First-principles data

PW6B95-D3(BJ)//ωB97X-D3(BJ) predicts that the gas-phase silylation reaction Rh(CH2CHCH2)(CO)2 + SiH4 → Rh(SiH3)(CO)2 + CH3CHCH2 (remark: not checked against measurements) has a transition-state enthalpy at 298 K (relative to the separated reactants, singlet path, step 1 of 2) of 29.9 kJ/mol.
r2SCAN-D4//ωB97X-D3(BJ) gives the gas-phase silylation Ir(acac)(cod) + Si2H6 → Ir(SiH3)(cod) + SiH3OC(CH3)(CHC(CH3)(O)) (acac: acetylacetonate, cod: 1,5-cyclooctadiene) (remark: not checked against measurements; a far lower saddle may exist) a transition-state enthalpy at 298 K (relative to the separated reactants, singlet path, step 1 of 2) of 45.5 kJ/mol.
ωB97M-V//ωB97X-D3(BJ) predicts that the gas-phase reaction Hf(CH3O)3Cp + Si(NH2)4 → Hf(CH3O)2(NH2)Cp + Si(NH2)3(OCH3) (second reactant: a molecular model of an amino group; surface modeled: silicon nitride) (remark: not checked against measurements; another of the model's groups binds in the highest saddle, which may lie too low) has a transition-state enthalpy at 298 K (relative to the separated reactants, singlet path, step 1 of 2) of -58.4 kJ/mol.
ωB97M-V//ωB97X-D3(BJ) predicts that the gas-phase insertion RhH(CO)4 + SiH2 → Rh(SiH3)(CO)4 (remark: this method missed its lab check on activation energies; a lower saddle may exist) has a transition-state enthalpy at 298 K (relative to the separated reactants, singlet path, step 2 of 2) of -50.8 kJ/mol.
r2SCAN-D4//ωB97X-D3(BJ) gives the gas-phase ligand exchange Pt(MeCp)(CH3)3 + AlH3 → PtH(MeCp)(CH3)2 + AlH2(CH3) (remark: not checked against measurements) a transition-state enthalpy at 298 K (relative to the separated reactants, singlet path, step 1 of 2) of 17.3 kJ/mol.
PBE0-D3(BJ)//ωB97X-D3(BJ) predicts that the gas-phase reaction CoCp(CO)2 + Si(CH3)(OSiH3)3 → Co(CH3)(CO)2 + Si(OSiH3)3(cyclo[CHCHCHCHCH]) (second reactant: a molecular model of a methyl; surface modeled: a low-k organosilicate) (remark: not checked against measurements) has a transition-state enthalpy at 298 K (relative to the separated reactants, singlet path, step 2 of 2) of 252.1 kJ/mol.
r2SCAN-D4//ωB97X-D3(BJ) gives gas-phase SiH2Cl2 activation by PtCl2(CO) through oxidative addition to yield Pt(SiH2Cl)Cl3(CO) (remark: the same calculation in ωB97M-V missed its lab check on activation energies; part of the path wasn't followed, so the barrier may be higher) a transition-state enthalpy at 298 K (relative to the separated reactants, singlet path) of -21.2 kJ/mol.
PBE0-D3(BJ)//ωB97X-D3(BJ) predicts that the gas-phase ligand exchange Cu(hfac)(vtms) + AlH3 → CuH(vtms) + AlH2(hfac) (hfac: hexafluoroacetylacetonate, vtms: vinyltrimethylsilane, SiC5H12) (remark: not checked against measurements) has a transition-state enthalpy at 298 K (relative to the separated reactants, singlet path, step 2 of 2) of -138.9 kJ/mol.
PBE0-D3(BJ)//ωB97X-D3(BJ) predicts that gas-phase N2H4 activation by RhCl(CO) through oxidative addition to yield Rh(NH2)2Cl(CO) (remark: the same calculation in ωB97M-V missed its lab check on activation energies; part of the path wasn't followed, so the barrier may be higher; a far lower saddle may exist) has a transition-state enthalpy at 298 K (relative to the separated reactants, triplet path) of 51.2 kJ/mol.
ωB97M-V//ωB97X-D3(BJ) predicts that the gas-phase oxidative addition NbCp(CO)3 + H2 → NbH2Cp(CO)3 (remark: this method missed its lab check on activation energies) has a transition-state enthalpy at 298 K (relative to the separated reactants, singlet path, step 2 of 2) of -64.0 kJ/mol.
r2SCAN-D4//ωB97X-D3(BJ) gives the gas-phase reaction Al(CH3CH(CH3)O)(CH3)2 + Si(NH2)4 → Al(CH3)2(NH2) + Si(NH2)3(OCH(CH3)2) (second reactant: a molecular model of an amino group; surface modeled: silicon nitride) (remark: not checked against measurements) a transition-state enthalpy at 298 K (relative to the separated reactants, singlet path, step 1 of 2) of -60.1 kJ/mol.
PW6B95-D3(BJ)//ωB97X-D3(BJ) predicts that the gas-phase reaction HN(CH3)2 + Si(OCH3)(OSiH3)3 → CH3OH + Si(OSiH3)3(N(CH3)2) (second reactant: a molecular model of a methoxy group; surface modeled: silica) (remark: not checked against measurements) has a transition-state enthalpy at 298 K (relative to the separated reactants, singlet path, step 1 of 2) of 80.0 kJ/mol.